Calculated properties

[DFT (PBE)] NbTa5CN2 (space group P1): E_form = -0.8 eV atom⁻¹